Calculated properties

At the r²SCAN+rVV10 level, monoclinic RbKSiS₃ (C2/m, No. 12) shows a field gradient Vzz (Rb) of 2.78 ×10²¹ V/m², a field gradient's asymmetry (Rb) of 0.09, a quadrupole coupling size (Rb) of 8.97 MHz, a highest NQR line (Rb) of 4.49 MHz, a field gradient Vzz (K) of 1.11 ×10²¹ V/m² and a field gradient's asymmetry (K) of 0.88.